| formula | symmetry | system | method | remark | result |
|---|---|---|---|---|---|
| a-Ga2O3 | - | Ga atom (neighbours O at 1.86, 1.89 and 1.92 Å; nearest metal Ga at 2.82 Å; 3.09 Å from the defect) with the most spin in its sphere at an O vacancy holding one H (charge 0; as H on metal; the missing O was bonded to 3 Ga; nearest metals Ga at 1.8 Å, Ga at 2.3 Å, Ga at 2.8 Å, Ga at 3.1 Å and Ga at 3.6 Å) | r2SCAN meta-GGA | a learned potential made the glass; this form is never the stable one in HSE06 | atomic s spin population ρ_s in the PAW sphere 0.188 electrons; spin-up minus spin-down p occupancy of the atom's PAW sphere 0.115 electrons; net spin of d character in the atom's projector augmented-wave sphere 0.005 electrons |
| (CH3)2NNH2 on I/Mo(110) at an I precoverage of 5.3 atoms/nm² | - | 1.12 nm² of surface per periodic cell | optB88-vdW//rev-vdW-DF2 | the same calculation in rev-vdW-DF2 missed its lab check on clean surfaces | surface binding energy of the adsorbate, E_b (negative if bound) -1.01 eV; adsorption energy difference from the bare surface (positive if weaker) 0.79 eV |
| bare diamond(100) with an (2×1) reconstruction of symmetric dimers | - | O atom (bonded to C, and to C of the surface) of intact adsorbed acetic acid, surface concentration Γ = 0.99 nm⁻² | r2SCAN ΔSCF on r2SCAN+rVV10 geometries | a lower magnetic state wasn't used; at best metastable, as a reacted form is lower | O 1s binding energy (referenced to the vacuum level of the adsorbate-free surface, calibrated to one measured line) 537.21 eV |
| diamond cubic Si | Fd-3m | Se on Si's site next to Te on Si's site, in its lowest form at each charge | HSE06 hybrid DFT | a charge isn't stable at this strain | charge transition level ε(+1/0) relative to the VBM at +2% biaxial strain in the (001) plane, most favorable defect orientation 0.837 eV |
| hydroxyl-terminated wurtzite ZnO(0001) with bridging OH at a surface density of 5.6 nm⁻² | - | O atom (in C2H5OZn; bonded to C and Zn, and to Zn of the surface) of the adsorbed product of the step O-ZnEt* + H2O2 → O-Zn(OEt)* + H2O (earlier: ZnEt2 binds at O-H and loses Et as C2H6), surface concentration Γ = 0.92 nm⁻² | r2SCAN on r2SCAN+rVV10 geometries | the slab has an unscreened polarization field; the product may have lower forms | ground-state q_Bader(O) -1.21 e; Bader charge on O in the core-hole state, including the charge of the hole -0.73 e; gain in QTAIM electron population of the adsorbate due to the core hole (exaggerates the charge transfer) 0.29 |
| bilayer of PtSSe (S-Pt-Se from the bottom) in AbC AcB stacking | - | stacking written from the bottom layer up, anion sites capitalized | optB86b-vdW | not checked against measurements | valence band edge referenced to the upper vacuum level -4.995 eV; vacuum-aligned CBM (top-side vacuum reference) -4.294 eV |
| RP-type layered perovskite Ba5Zr4O13 | - | SG C2/c, stress = 0, ideal RP axes a ≤ b | DFT-LDA | the same calculation in r2SCAN+rVV10 missed its lab check; its symmetry isn't settled | soft TO mode frequency for E ∥ a 102 1/cm; frequency of the b-polarised soft phonon 102 1/cm; ω_soft (E ∥ c) 127 1/cm; proportion of the ionic dielectric response along a arising from the soft phonon 0.20; fraction of the b-axis ionic permittivity due to the soft mode 0.20; proportion of the ionic dielectric response along c arising from the soft phonon 0.29 |
| abstraction Ti(CH3)Cl3(g) + CH3(g) → Ti(CH3)Cl2(g) + CH3Cl(g) | - | - | PW6B95-D3(BJ)//ωB97X-D3(BJ) | the same calculation in ωB97M-V missed its lab check on transition metals' reaction enthalpies | ΔH_rxn at 298 K 45.1 kJ/mol |
| β-Si3N4(0001) with 6.0 F and 6.0 NH per nm² | - | etch step (*N)2SiF2 + HCl(g) → (*N)SiClF2 + *NH (HCl breaking the Si-N back bond; once the site has reacted with 1 HF; the site also has a dative bond to *NH2), 1.50 nm² cell | r2SCAN+rVV10 | other bonds change too | length of the new silicon–chlorine bond in the reaction product 2.04 Å; length of the new nitrogen–hydrogen bond in the reaction product 1.02 Å |
| Ba-substituted Pbca Hf0.5Zr0.5O2 (antipolar orthorhombic), Ba/(all cations) = 6.25%, compensating O vacancy site fraction = 3.12% | - | epitaxially strained to the (111) plane of the polar phase at -2% biaxial strain, in its own lowest-energy orientation, single Hf15Zr15Ba2O62 SQS | r2SCAN+rVV10 | not checked against measurements | shortest lattice parameter of the pseudocubic cell 4.979 Å; pseudocubic lattice parameter b_pc, with a_pc ≤ b_pc ≤ c_pc 5.103 Å; max(a_pc, b_pc, c_pc) 5.259 Å |
| zinc-blende Si0.5Ge0.5 | - | interstitial Mn, an ordered alloy, charge +1, spin 2, about C3v symmetry, nucleus: Ge with 4 Si at 2.39 to 2.47 Å and 1 Mn at 2.83 Å, 2.83 Å from the atom with the most spin, mean of 3 alike | r2SCAN on HSE06 geometries | - | Voronoi atomic spin population ρ -0.012 electrons |
| OH/4H-SiC(0001) (1 ML, Si on-top sites) | - | band of the O-H stretch of hydrogen-bonded OH bonded to Si (9 modes per cell) at the reacting site before the step O-H* + MoO2Cl2 → O-MoO2Cl* + HCl, cell covering 1.0 square nanometres | r2SCAN+rVV10 | an idealized termination; rough for a hydrogen-bonded group | anharmonic vibrational frequency in the Morse approximation 3443 1/cm |
| second saddle point along the reaction coordinate for Hf–O cleavage by HF2⁻ in water (HfO2 modeled as a Hf(OH)3-OHf(OH)3 cluster) | - | 3 further explicit waters, etchant at 1 mol/L, a path on which the metal first binds the new group; at this point: Hf-F forms | B3LYP-D4/C-PCM | - | d(Hf–O) for the bond to the leaving group 2.183 Å; magnitude of the imaginary vibrational frequency 106 1/cm; interatomic distance r(Hf-F) for the developing bond 2.841 Å; angle of the bond being formed to the leaving-group bond 59 degrees |
| alpha-quartz silica | P3221 | interstitial Li complexed with Ga incorporated on the Si sublattice, charge 0, atom: Li with 4 O at 1.91 to 2.00 Å and 1 Si at 2.61 Å, part of the defect | r2SCAN ΔSCF | such values missed their lab check, which had only other elements | Li 1s XPS chemical shift vs. interstitial Li (q = +1) -1.61 eV; initial-state Li 1s binding-energy shift with respect to the Li interstitial with charge +1 -1.54 eV; Li 1s XPS shift due to final-state effects (referenced to interstitial lithium in the +1 charge state) -0.07 eV |
| HfSiO4 on (001)-oriented Si | - | O atom (bonded to 2 Si at 1.67 to 1.68 Å with an angle of 139°; 1.7 Å from the defect's centre; at the interface) at a Si dangling bond (backed by two Si and one O) (charge 0; spin moment 1 μB; 0.7 Å into the Si from the interface) in a stack | PBEsol ΔSCF on HSE06 geometries | atoms' shifts narrowly missed their lab check; one small model of the interface; the mean of any spin-split line | O 1s BE shift (reference: mean peak position inside the amorphous HfSiO4, defect absent) -0.18 eV |
| initially bare Au(111), after adsorbing 3.4 F per nm² | - | removal of one surface atom as AuF3(g), 0.87 nm² cell | r2SCAN+rVV10 | not checked against measurements; an upper bound | energy cost of removal at the easiest site found, with any ligands abstracted from the surface 4.62 eV |
| 1L Al2SSe2 (α-In2Se3 prototype, bottom→top S-Al-Se-Al-Se) | - | relaxation started from the polar configuration with the tetrahedral metal site below the octahedral one | r2SCAN+rVV10 | not checked against measurements; another form is lower than the polar one | VBM with respect to the top-side vacuum level (at 0.20 of the way from Γ to M) -6.687 eV; E_CBM(M) − E_vac (top side) -5.109 eV |
| monoclinic ZrO2 | P21/c | Sc on Zr's site next to Si on Zr's site, in its lowest form at each charge | HSE06 hybrid DFT | not checked against measurements | lowest principal value of the force dipole tensor at defect charge q = -1, Fermi level at the top of the valence band (positive when it dilates the crystal) -7.5 eV; intermediate principal double-force moment of the defect (elastic dipole, positive = expansive), charge -1, Fermi level at the top of the valence band 1.7 eV; P_max(q = -1, E_F = E_VBM), largest eigenvalue of the elastic dipole tensor (positive = expansion) 6.6 eV |
| rutile (titanium dioxide) | - | Os incorporated on the Ti sublattice, N↑ − N↓ equivalent to 0 μB at q = +4 and 1 μB at q = +3 | DD-r2SCAN | an unsure charge correction; depends on the cell's size; such barriers missed their lab check, and real ones can be far lower | Marcus barrier for electron capture in charge state +4 1.19 eV |
| amorphous ternary oxide containing indium and gallium in a mole ratio of 2 to 1 | - | O atom (of a hydroxyl; neighbours In at 2.13 Å (which has 6 O), In at 2.16 Å (6 O); H at 0.985 Å; 0.98 Å from the defect) at interstitial H (charge +1; as a hydroxyl; nearest metals In at 2.5 Å, In at 2.6 Å, In at 2.7 Å, In at 2.7 Å and Ga at 3.2 Å) | HSE06 ΔSCF on r2SCAN geometries | a learned potential made the glass; without the cell's charged background, about 0.2 eV higher per unit of positive charge | ΔBE(O 1s) relative to the O mean in the defect-free film 1.07 eV |
| Ge(111), with one Cl on each top Ge atom, after adsorbing 14.4 O per nm² | - | removal of one surface atom as GeCl2(g), 1.25 nm² cell | r2SCAN+rVV10 | not checked against measurements; a rebuilt layer, which a real surface needn't reach; an upper bound | energy cost of removal at the easiest site found, with any ligands abstracted from the surface 1.95 eV |
| hydroxylated (-111) facet of m-HfO2 bearing 2.3 terminal and 2.3 bridging OH groups plus 2.3 adsorbed H2O per nm² | - | F atom (in C5HF6O2; bonded to C; one of 6 alike) of reacted hexafluoroacetylacetone (enol) (split into C5HF6O2 (on Hf) and H (on O)), surface concentration Γ = 0.76 nm⁻² | HSE06 ΔSCF on r2SCAN+rVV10 geometries | not checked against measurements; other products may be lower | F 1s chemical shift relative to F bonded to C in gas-phase Hhfac, mean over 6 alike atoms -1.12 eV |
| RuO4 adsorbate on hydroxylated rutile SnO2(110) with surface densities of 4.7 nm⁻² terminal OH and 4.7 nm⁻² bridging OH | - | coverage 0.78 × 10¹⁴ cm⁻², molecular state | HSE06-D3//r2SCAN+rVV10 | not checked against measurements; depends on the slab's thickness | adsorption energy, negative when adsorption is favourable -0.52 eV |
| AlTi2N | P63/mmc | vacancy-assisted Sc migration, substituting for Al, as a complex with a vacant Al site | r2SCAN meta-GGA | not checked against measurements; an upper bound; activation energies built on it missed their lab check | activation energy for migration within the (001) plane 0.83 eV; E_saddle,max (solute hops) − E_min (solute–vacancy pair) 0.45 eV |